Calculated properties

Crystal  Symmetry  Theory  Remark  Energy relative to the Pmm2 order with 0% unlike pairs [meV/atom]
Nb2WReS8  Pm  HSE06  doubtful: it includes the strain energy of another functional's geometry  -120.4